DFT results

Q: What does HSE06 give for Ir substituting for Al in corundum (alumina) (charge +3, spin 3/2, about C3 symmetry, nucleus: Al with 6 O at 1.78 to 2.15 Å, 2.79 Å from the atom with the most spin)?
A: The e²qQ/h of ²⁷Al is 12.9 MHz, the asymmetry parameter η is 0.00, the Voronoi spin population of the atom is 0.001 electrons, the PAW-sphere s spin population of the atom is -0.001 electrons and the d contribution to the site's PAW-sphere spin magnetisation is 0.001 electrons.

Q: What does rev-vdW-DF2 give for Co/Si-terminated CoSi(100) with one Co atom 3.0 Å below the surface replaced by Sc (remark: this method missed its lab check on pure metals; the clean slab may be magnetic)?
A: The substitution energy of Sc for Co relative to solid Sc and ferromagnetic bulk Co is 1.17 eV.

Q: What does HISS + transition-state theory with a kT/h prefactor give for a Si dangling bond (backed by two Si and one O) near the interface of SiO2 on Si(001) (1.2 Å into the Si from interface 1, total charge 0, reaction: Si-H → bare Si + H on a nearby anion) (remark: one path at one site in one model; the products have a lower arrangement; the same calculation in HSE06 missed its lab check)?
A: The log10(k_rev/s⁻¹) with zero-point energy correction at 125 °C is 8.5 and the log10(k_rev/s⁻¹) with zero-point energy correction at 400 °C is 10.5.

Q: What does ωB97M-V/SMD//B3LYP-D4 give for Si–O bond cleavage in Si(C₂H₅)(CH₃)₂-OSiH₃ (silylated oxide or low-k film cluster model) by HF₂⁻ in aqueous solution (3 further explicit waters, etchant at 1 mol/L, associative path) (remark: this method missed its lab check)?
A: The gas-phase electronic contribution to the activation free energy at 25 °C is -30.1 kJ/mol, the implicit solvation contribution to the free energy barrier at 25 °C is 51.6 kJ/mol, the ZPE contribution to ΔG‡ at 25 °C is 11.1 kJ/mol, the thermal enthalpy component of the free energy barrier at 25 °C is 0.7 kJ/mol and the activation entropy term −TΔS‡ at 25 °C is 52.8 kJ/mol.

Task: estimate the HISS result for an O vacancy with added H near the interface of SiO₂ on the polar faces of 4H-SiC (0.7 Å into the amorphous SiO2 from interface 2, the C face, (000-1), of 4H-SiC against SiO2) (remark: one site in one model; not checked against measurements).
Answer: binding energy with respect to atomic H (positive = exothermic binding), q = +1 → +1 4.39 eV, binding energy with respect to atomic H (positive = exothermic binding), q = 0 → 0 2.40 eV, binding energy with respect to atomic H (positive = exothermic binding), q = -1 → -1 3.69 eV, binding energy with respect to free atomic hydrogen (positive when bound) for EF at the valence band edge of 4H-SiC 4.13 eV, H removal energy referenced to the free atom at EF = (Ec + Ev)/2 of 4H-SiC (positive if bound) 2.40 eV and hydrogen binding energy referenced to the isolated atom in the n-type limit (Fermi energy at the CBM of 4H-SiC, positive if favorable) 2.94 eV

Task: estimate the HSE06 ΔSCF on r2SCAN geometries result for an O atom (of a hydroxyl; neighbours Zn at 1.90 Å (which has 4 O), Zn at 2.03 Å (4 O), Zn at 2.19 Å (4 O); H at 1.001 Å; 1.0 Å from the defect) at interstitial H (charge -1; as a hydroxyl; nearest metals Zn at 2.4 Å, Zn at 2.5 Å, Zn at 2.6 Å, Zn at 2.7 Å and In at 2.8 Å) in amorphous In-Ga-Zn oxide (In:Ga:Zn = 1:1:2) (remark: a learned potential made the glass; it may ionize in a larger cell; metals trap two of the electrons, and in HSE06 such forms are almost never as stable as charge +1; without the cell's charged background, about 0.2 eV higher per unit of positive charge).
Answer: O 1s BE shift vs. mean O BE of the defect-free film 0.41 eV

Q: What does PBEsol on r2SCAN+rVV10 geometries give for a B1-MgO/B1-ZnO (111) superlattice (1 and 1 cation planes in turn, stress-free, space group R-3m, pseudocubic axes a ≤ b ≤ c) (remark: not checked against measurements)?
A: The mean Born dynamical charge of magnesium in the a direction is 2.11 e, the ⟨Z*bb⟩ of Mg is 2.11 e, the average Born effective charge of Mg along the c axis is 2.11 e, the mean Born dynamical charge of zinc in the a direction is 2.21 e, the ⟨Z*bb⟩ of Zn is 2.21 e and the average Born effective charge of Zn along the c axis is 2.21 e.

Task: estimate the LAK on r2SCAN geometries result for an O atom (bonded to 4 In; 2.74 Å from the defect) at interstitial H (charge -1; as H on metal; nearest metals In at 1.8 Å, In at 2.0 Å, In at 3.1 Å, In at 3.2 Å and In at 3.2 Å) in a-In₂O₃ (remark: such values missed their lab check; a learned potential made the glass; usually not the lowest form at this charge).
Answer: ¹⁷O quadrupolar coupling constant C_Q 2.59 MHz